Simulation summary

| Crystal | Symmetry | Case | experiment | Method | Remark | Result |
|---|---|---|---|---|---|---|
| Nb6RhNi | Pm-3 | neutral Nb-on-Ni antisite, 32-atom cell | - | GGA-PBEsol | - | electronic DOS in a window of about ±0.4 eV centered on the Fermi energy 0.964 states/eV per atom |
| hexagonal LaPtPdIn | P-6m2, No. 187 | - | - | MS1 | - | electronic DOS in a window of about ±0.4 eV centered on the Fermi energy 0.475 states/eV per atom |
| rhombohedral Ca4Zn3Sn | R-3m, No. 166 | - | - | GGA-PBEsol | - | mean atomic volume 24.5 Å³/atom |
| rhombohedral Hf2ZrN2 | R3m, No. 160 | (11-20) facet, 6.4-Å-thick slab | - | HSE12s | - | electronic DOS in a window of about ±0.2 eV centered on the Fermi energy 0.642 states/eV per atom |
| hexagonal LaPtAs | P6_3/mmc, No. 194 | B(i)^{×} center, supercell of 24 atoms | - | optB88-vdW | - | electronic DOS in a window of about ±0.4 eV centered on the Fermi energy 0.356 states/eV per atom |
| wurtzite MgSe | P6_3mc, No. 186 | - | MgSe (zincblende, F-43m): band gap = 4.0 eV | GGA-PBEsol | - | calculated maximum bandgap in the neighbourhood of the Fermi energy 2.524 eV; calculated occupied-unoccupied gap 2.524 eV |
| rhombohedral Ni2CuAl5 | R3m, No. 160 | (11-20) facet, 6.9-Å-thick slab | - | MACE-MPA-0 (machine-learned potential) | - | surface energy per unit area 1.20 J m⁻² |
| antiferroelectric NaCN | Pmmn, No. 59 | P(N) center, 1 of 16 replaced | - | MGGAC | - | calculated maximum bandgap in the neighbourhood of the Fermi energy 4.301 eV; calculated occupied-unoccupied gap 4.301 eV |
| triclinic In3Ga4Sb7 | P1, No. 1 | V(Sb)^{×} center (site 3 of 7), 28-atom host supercell, chemical potentials taken from the elemental phases | - | r²SCAN | doubtful: it includes the strain energy of another functional's geometry | defect formation enthalpy ΔH_f 2.43 eV |
| triclinic Cs2H2SSe | P-1, No. 2 | - | - | PBE0 | - | calculated VBM–CBM gap 4.61 eV |
| beta-TeI | C2/m | Sb substituting for Te (5-fold site), 1 in 12 | - | r2SCAN+D3(BJ) | - | total magnetic moment per cell 1 μ_B; highest spin magnetic moment among all atomic sites 0.348 μ_B |
| In5AlAs2Sb4 | P1 | P substituting for Sb (site 2 of 4), 1 in 12 | - | r²SCAN | - | substitution energy -0.24 eV |
| tetragonal Ta4VMn5 | P4/mmm, No. 123 | - | - | r2SCAN+rVV10 | - | mean atomic volume 13.5 Å³/atom |
| cubic Ti2Rh6B | Fm-3m, No. 225 | (111) facet, 13.5-Å-thick slab | - | r²SCAN | - | electronic DOS in a window of about ±0.2 eV centered on the Fermi energy 0.777 states/eV per atom |
| rhombohedral Ca3Y3AgS8 | R-3m, No. 166 | V(Y)^{×} center, supercell of 30 atoms | - | RS-DDH | - | calculated maximum bandgap in the neighbourhood of the Fermi energy 1.149 eV; calculated occupied-unoccupied gap 1.149 eV; total magnetic moment per cell 1 μ_B; highest spin magnetic moment among all atomic sites 0.253 μ_B |
| tetragonal Y4Sc4CdIn23 | I4/mmm, No. 139 | - | - | r²SCAN | - | electronic DOS in a window of about ±0.4 eV centered on the Fermi energy 0.405 states/eV per atom |
| tetragonal HgS | P4_2/mnm, No. 136 | (001) facet, 12.5-Å-thick slab | HgS (phase not stated): ionisation energy = 5.9 eV (photoelectric threshold) | GGA-PBEsol | - | ionisation energy 5.66 eV |
| monoclinic CdHg2S2Se | C2, No. 5 | Sb(Se) center, 1 of 4 replaced | - | LDA | doubtful | total magnetic moment per cell 0.000 μ_B; highest spin magnetic moment among all atomic sites 0.000 μ_B |
| Sc2InN3 | P4/nmm | - | - | GGA-PBEsol | - | mean atomic volume 11.7 Å³/atom |
| Hf5In2 | - | slab cut parallel to the (100) plane, film thickness ~13 Å, {211}-oriented with respect to the parent cubic axes, Zr in place of the outermost Hf | - | HSE06 | - | WF 3.59 eV |
| Ba2IrCuS5O | Cm | - | - | GGA-PBEsol | doubtful | electronic DOS in a window of about ±0.4 eV centered on the Fermi energy 0.507 states/eV per atom |
| rhombohedral ordered InSe0.75S0.25 | R3m, No. 160 | V(In)^{×} center (site 4 of 4), 32-atom host supercell, chemical potentials taken from the elemental phases | - | HSE06+D3(BJ) | doubtful: it includes the strain energy of another functional's geometry | defect formation enthalpy ΔH_f 3.08 eV |
| Ba2PtSi | Amm2 | Sr substituting for Ba (next to 6 Ba, 3 Pt and 4 Si), 1 in 16 | - | r²SCAN | - | electronic DOS in a window of about ±0.4 eV centered on the Fermi energy 0.566 states/eV per atom |
| tetragonal ZrTiPdIn | P4mm, No. 99 | - | - | PET-MAD-S 1.6 (machine-learned potential) | - | ΔH_f -0.40 eV/atom |